Computed values

With PBE, we obtain for N_{O} (5-fold site) in tetragonal YBaCuFeO₅ [P4mm] (with 20% nitrogen) a DOS within ~0.4 eV of EF of 0.264 states/eV per atom, a DOS spin polarization near EF of 21.10 %, a total spin moment ms of the cell of 3.428 μ_B and a maximum spin magnetic moment on a single atom of 2.796 μ_B.
Calculations on Ga_{Si} (site 3 of 4) in orthorhombic ordered Hf₀.₅Ti₀.₅Si₂ [Amm2] (with 25% gallium) with LDA yield a DOS within ~0.4 eV of EF of 0.289 states/eV per atom.